Within hybrid DFT (HSE06), substitutional Li on the Al site in alpha-Al2O3 is found to have a zero-phonon line energy E_ZPL for capture of an electron by the defect with charge -1 of 6.66 eV, a reorganization energy for electron capture by the q = -1 defect of 1.40 eV, a mean energy of the phonons coupled to electron capture by a center of charge -1 of 78 meV, a lower bound to the Huang-Rhys S factor for electron capture at a centre in charge state -1 of 18.0, a classical CC-diagram barrier to nonradiative electron trapping by a defect of charge -1 of 4.92 eV and an emission peak energy for radiative electron capture in charge state -1 of 5.26 eV.

An O atom (bonded to 3 Ga at 1.85 to 1.92 Å) in amorphous indium gallium zinc oxide with an atomic ratio of In:Ga:Zn = 1:3:2 (quenched, defect-free, sample ID 1) was studied in r²SCAN with semicore states (remark: such values missed their lab check; a learned potential made the glass), where its oxygen-17 quadrupolar coupling C_Q equals 5.44 MHz.

Within CCSD(T)//ωB97X-D3(BJ), the gas-phase dissociative electron attachment e⁻ + NHBr → NBr⁻ (as loosely held pieces) + H (remark: not checked against measurements) is found to have a 0 K thermochemical threshold energy of 2.08 eV.

Within LAK on r²SCAN geometries, a Ga atom (neighbours O at 1.81, 1.85, 1.87 and 1.96 Å; nearest metal Ga at 2.80 Å; 4.53 Å from the defect) at an O vacancy (charge +1; the missing O was bonded to 3 Ga; nearest metals Ga at 1.7 Å, Ga at 2.3 Å, Ga at 3.1 Å, Ga at 3.3 Å and Ga at 3.6 Å) in non-crystalline Ga2O3 (remark: not checked against measurements; a learned potential made the glass; the isotropic part lacks core polarization; this form is never the stable one in HSE06) is found to have an isotropic ⁶⁹Ga hyperfine interaction A_iso of 35.1 MHz, a smallest-magnitude ⁶⁹Ga A-tensor principal value of 31.3 MHz, an intermediate-magnitude principal value of the ⁶⁹Ga hyperfine tensor of 31.6 MHz and a largest-magnitude ⁶⁹Ga A-tensor principal component of 42.6 MHz.

The mean line of the regular Ga atoms inside the GaAs in a stack of pseudomorphic In0.5Ga0.5P on GaAs(001) was studied in PBEsol on HSE06 geometries (remark: one small model of the interface; the alloy is an ordered stand-in), where its atom-to-atom standard deviation σ of the Ga 2p chemical shift (initial state) equals 0.01 eV.

Within RPBE//r²SCAN+rVV10, a neutral As atom on Si's site in unpassivated, adsorbate-free Si(001) surface, 2×1 (cell cross-section 2.36 nm² parallel to the surface) (remark: r2SCAN+rVV10 missed its lab check) is found to have a segregation energy to the 6th atomic layer from the 9th (negative = energetically favored) of -0.12 eV.

a regular O atom near the interface of amorphous Al2O3 on β-Ga2O3(-201) (1.4 Å into the amorphous Al2O3 from interface 1, total charge +1, reaction: O-H → H on another O, sought towards the channel's middle) was studied in HSE06 + transition-state theory with a kT/h prefactor (remark: one path at one site in one model; not checked against measurements), where its log10(k_forward [s⁻¹]), ZPE included, at 125 °C equals 10.7, its log10(k_forward [s⁻¹]), ZPE included, at 400 °C equals 11.8, its log10(k_rev/s⁻¹) with zero-point energy correction at 125 °C equals 7.7 and its log10(k_rev/s⁻¹) with zero-point energy correction at 400 °C equals 10.1.

the dissociation of adsorbed CHCHCHCHC into adsorbed CCHCHCHC and H on Ir(111) was studied in optB88-vdW//rev-vdW-DF2 (remark: the same calculation in rev-vdW-DF2 missed its lab check), where its ETS − EIS, with the adsorbed reactant as initial state equals 0.55 eV.

Within B2GP-PLYP-D3(BJ)//ωB97X-D3(BJ), the gas-phase ion-pair formation e⁻ + ZnMe(nBu) → ZnMe⁻ + nBu⁺ (rearranged) + e⁻ (remark: not checked against measurements) is found to have a 0 K thermochemical threshold energy of 9.16 eV.

Within PBEsol ΔSCF on r²SCAN+rVV10 geometries, a C atom (bonded to 2 H and 2 C; one of 2 alike) of intact adsorbed BuNH2 on dehydrated a-SiO2 surface carrying free OH groups (1.4 per nm²) alongside strained, exposed Si atoms (adsorbed at a surface density of 0.69 × 10¹⁴ per cm²) (remark: its lab check passed, but had no case like this; one small patch, and a learned potential made the glass; the surface is metastable, as it has a lower form) is found to have a C 1s core-level binding energy (CLBE, from the surface's pre-adsorption vacuum level, aligned to one measured peak) of 290.85 eV.

an antiparallel bilayer of GaSe-type AlTe on InSe in AbbA BaaB stacking (stacking listed bottom to top, anions in uppercase, layers strained to a common in-plane lattice constant) was studied in optB86b-vdW (remark: not checked against measurements), where its valence band edge referenced to the upper vacuum level equals -5.392 eV and its CBM vs. vacuum (top surface) equals -4.363 eV.

Substitutional Ca on the In site in InAl7N8 (Cm, monoclinic) (chemically ordered alloy) was studied in DFT (r2SCAN), where its shortest Ca–N bond length, q = 0 equals 2.17 Å, its off-center displacement of Ca (charge state 0) equals 0.12 Å, its shortest Ca–N bond length, q = -1 equals 2.17 Å and its off-center displacement of Ca (charge state -1) equals 0.03 Å.

Within r²SCAN+rVV10, w-ZnO with 2.08% S on the anion sublattice (Zn48O47S cell at its equilibrium lattice parameters) is found to have an effective number of nearest neighbors of Zn of 4.0, a mean bond length around Zn of 1.971 Å, an effective number of nearest neighbors of O of 4.0, a mean bond length around O of 1.969 Å, an effective number of nearest neighbors of S of 4.0 and a mean bond length around S of 2.242 Å.

the fourth transition state in the aqueous cleavage of the Si-N bond of SiF3-NHSiH3 (a cluster model of silicon nitride) by H2F3⁻ (3 further explicit waters, etchant at 1 mol/L, associative path; at this point: H transfer) was studied in B3LYP-D4/C-PCM, where its Si–N distance to the leaving group equals 1.978 Å and its imaginary-mode frequency νi (magnitude) equals 476 1/cm.

An O atom (bonded to 1 In, 1 Ga and 1 Zn; 4.00 Å from the defect) at interstitial H (charge +1; as a hydroxyl; nearest metals In at 2.6 Å, Zn at 2.6 Å, In at 2.6 Å, In at 2.6 Å and In at 2.7 Å) in amorphous indium gallium zinc oxide with an atomic ratio of In:Ga:Zn = 5:1:3 was studied in LAK on r²SCAN geometries (remark: such values missed their lab check; a learned potential made the glass), where its oxygen-17 quadrupolar coupling C_Q equals 5.12 MHz.

Within PBE0-D3(BJ)//ωB97X-D3(BJ), dissociative electron capture by gaseous NI3 to give NI2 + I⁻ (remark: not checked against measurements) is found to have a 0 K thermochemical threshold energy of -2.09 eV.

a Si dangling bond (backed by three Si) near the interface of HfO2/SiO2 on Si(001) (model 2) (0.6 Å into the Si from interface 1, the upper (001) face of Si against SiO2, total charge 0, reaction: Si• + H2 → Si-H + H) was studied in HISS + transition-state theory with a kT/h prefactor (remark: one path at one site in one model; the same calculation in HSE06 missed its lab check), where its log10(k_forward [s⁻¹]), ZPE included, at 125 °C equals 0.4 and its log10(k_forward [s⁻¹]), ZPE included, at 400 °C equals 5.7.

Within r²SCAN+rVV10 on rev-vdW-DF2 geometries, an ordered monolayer of the amine C6H7N (R-NH2 → RNH2*, R = phenyl) on pristine (110) facet of Mo (remark: not checked against measurements; a small difference, which magnifies errors) is found to have a ΔE per added molecule (3.58 → 4.09 molecules/nm², ΔE < 0 favorable) of 0.9 eV and a ΔE per added molecule (4.09 → 4.77 molecules/nm², ΔE < 0 favorable) of 0.0 eV.

An O atom (bonded to 1 In, 1 Ga and 1 Zn; 3.91 Å from the defect) at an O vacancy holding one H (charge +1; as H on metal; the missing O was bonded to 3 In; nearest metals In at 2.1 Å, In at 2.1 Å, In at 2.1 Å, Ga at 3.5 Å and In at 3.8 Å) in amorphous indium gallium zinc oxide with an atomic ratio of In:Ga:Zn = 3:1:1 was studied in HSE06 on r²SCAN geometries (remark: such values missed their lab check; a learned potential made the glass), where its oxygen-17 quadrupolar coupling C_Q equals 4.19 MHz.

Within HSE06 on r²SCAN+rVV10 geometries, a free-standing (001) film of 6 cation layers cut from monoclinic (P21/c) HfO2 (with 1 × (O replaced by 2 Cl) on each face per 26 Å² cell) (remark: not checked against measurements; the k-mesh can miss a band edge) is found to have an IP (average of both sides) of 8.99 eV, an E_vac − E_CBM averaged over both faces of 3.46 eV and a calculated band-gap energy (counting any surface states) of 5.53 eV.

Ta5Sb4 (I4/m, tetragonal) (geometry optimized at the r²SCAN level) was studied in LAK, where its ⟨vF⟩ equals 4.40 ×10⁵ m/s.

Within rev-vdW-DF2, a single Zn adatom on a MoS2 monolayer (remark: the same calculation in r2SCAN+rVV10 missed its lab check on barriers) is found to have a lowest-barrier direction's hop activation energy of 0.010 eV.

An O atom (bonded to 1 In, 1 Ga and 1 Zn; 2.65 Å from the defect) at interstitial H (charge -1; as H on metal; nearest metals Ga at 1.6 Å, Zn at 2.4 Å, Ga at 3.3 Å, Zn at 3.4 Å and Zn at 3.5 Å) in a-InGaZnO4 at a low density of 4.75 g/cm³ was studied in DFT (r2SCAN) (remark: such values missed their lab check; a learned potential made the glass; usually not the lowest form at this charge), where its oxygen-17 quadrupolar coupling C_Q equals 4.02 MHz and its quadrupolar asymmetry parameter ηQ equals 0.45.

Within transition-state theory on optB88-vdW//r²SCAN+rVV10, the reaction Ta(NMe2)5 → Ta(NMe2)4* + NMe2* (Ta(NMe2)5 = pentakis(dimethylamido)tantalum) at a full inhibitor layer of bis(dimethylamino)dimethylsilane (bound by SiMe2(NMe2)2 → SiC6H17N2* + ½ H2; 1.9 per nm²) on clean (0001) surface of ruthenium (1.57 nm² slab cell, gas phase at 10 Pa) (remark: not checked against measurements; a product has no bond to the surface, and might desorb; an unconfirmed saddle; the inhibitors move aside, over an unknown barrier; the product can fall back, so it assumes a further step that takes 1 s; with estimated vibrations) is found to have a log10 of the site-normalized net reaction rate in s⁻¹ at 150 °C, with competing channels neglected of -26.7, a log10 of the site-normalized net reaction rate in s⁻¹ at 250 °C, with competing channels neglected of -25.0 and a log10 of the site-normalized net reaction rate in s⁻¹ at 350 °C, with competing channels neglected of -24.0.

InGaZnO4:Si (R3m, 25% substitution on the In site, [Si] = 3.1×10²¹ cm⁻³) (crystal with separate Ga and Zn layers, neutral dopants in a periodic supercell, undoped r2SCAN lattice parameters, without SOC) was studied in DFT (r2SCAN) (remark: not checked against measurements), where its electron–dopant scattering potential (rms matrix element × cell volume) for states 1.12 Å⁻¹ apart and 2.69 eV from the band edge equals 13 eV Å³.

The reaction aniline → NHPh* + H* (by N-H scission) on hydroxylated (0001) surface of hexagonal La2O3 with 10.0 OH groups per nm² (cell footprint 1.20 nm²) was studied in r²SCAN+rVV10 (remark: this method missed its lab check on barriers; the slab has a lower form; the surface has many forms, and lower ones may exist), where its apparent barrier (transition state vs. separated reactants) equals -0.76 eV.

Within HSE06-D3(BJ)//r²SCAN+rVV10, the reaction NH2* + OctSH → C8H17S* + NH3 (OctSH = 1-octanethiol) on a-Si3N4 slab terminated by NH2 (4.3 nm⁻²) and NH (4.3 nm⁻²) (cell footprint 2.33 nm²) (remark: r2SCAN+rVV10 missed its lab check on barriers; its edge-sharing tetrahedra may be unusually reactive; one patch of a glass that a learned potential made; the slab has a lower form) is found to have an activation energy Ea referenced to the adsorbed state of 1.09 eV and an apparent barrier (transition state vs. separated reactants) of -0.11 eV.

Within transition-state theory on r²SCAN-D4//PBE0-D3(BJ), the gas-phase reaction AlH2(OEt) → AlH3 + MeCHO (remark: not checked against measurements; the saddle lies below the separated products) is found to have a decadic logarithm of k∞ in s⁻¹ at a temperature of 200 °C of -5.1, a decadic logarithm of k∞ in s⁻¹ at a temperature of 300 °C of -1.2 and a decadic logarithm of k∞ in s⁻¹ at a temperature of 400 °C of 1.6.

The jump of one host Ni atom into a neighboring Ni vacancy in Ni2Al3 (P-3m1) (2.72 Å jump with fractional vector 0.33, 0.67, -0.29) was studied in RPBE + a wind-force scattering model (remark: the same calculation in r2SCAN missed its lab check; its sign is often wrong in transition metals), where its wind effective charge–resistivity product K for current along the hop direction (negative if the atom is pushed with the electrons) equals -344 μΩ·cm.

interstitial O in amorphous In-Zn-O with an In/Zn atomic ratio of 2/1 (site relaxing to a peroxide at q = 0, first O: d(O–In) = 2.07, 2.37 Å, second O: d(O–Zn) = 2.02 Å, d(O–In) = 2.26, 2.28 Å) was studied in DFT (r2SCAN) (remark: a learned potential made the glass; not checked against measurements, and a related check on crystals missed; a single hole may be bound too weakly; one site in one model; includes a lasting rearrangement of the glass), where its U_eff equals 0.29 eV.

Substitutional Cl on the F site in cubic CaF2 was studied in hybrid DFT (HSE06) (remark: a further charge may be stable; the carriers may be the host's own; a charge may not be stable), where its maximum stable charge state equals 4 e.

Within B2GP-PLYP-D3(BJ)//ωB97X-D3(BJ), the gas-phase dissociative electron attachment e⁻ + HfF2(NMe2)2 → HfF2(NMe2) + NMe2⁻ (remark: not checked against measurements) is found to have a 0 K thermochemical threshold energy of 3.64 eV.